First-principles data

deposition of iridium on Ir(111) by thermal ALD cycles of cyclopentadienyl(1,5-cyclooctadiene)iridium/HI/H₂, doses: 10 Pa for 2 s then 100 Pa for 10 s then 100 Pa for 10 s, with 5 s purges, cod: 1,5-cyclooctadiene by a mean-field microkinetic model on rev-vdW-DF2 (worse than guessing on published processes) (remark: this model missed its lab check; the model has no sink for the precursor's carbon, so any that stays limits growth; by-products leave only because the model's crowding weakens their binding; self-limited growth, with solid C favoured) => net Ir growth per cycle (400 °C) 0.92 atoms/nm²
H-covered Si(001)-2×1, strained by +3.0% in its plane, reaction PH3(g) + H* → PH2* + H2(g) (exchange with a surface group; the two bonds swap partners) at a surface Si atom, 2.51 nm² surface cell by transition-state theory on ωB97M-V//r2SCAN+rVV10 with a CCSD(T) cluster correction (remark: not checked against measurements) => log10 of the rate of crossing the barrier in s⁻¹ (from the gas at 1 Torr, per free site, 400 °C) -14.1, log10 of the rate of crossing the barrier in s⁻¹ (from the gas at 1 Torr, per free site, 600 °C) -10.1, log10 of the rate of crossing the barrier in s⁻¹ (from the gas at 1 Torr, per free site, 800 °C) -7.6, log10 of the rate of crossing the barrier in s⁻¹ (from the gas at 1 Torr, per free site, 1000 °C) -5.8, log10 of the rate constant of crossing the barrier in s⁻¹ (from the adsorbed state, 400 °C) -6.8, log10 of the rate constant of crossing the barrier in s⁻¹ (from the adsorbed state, 600 °C) -2.5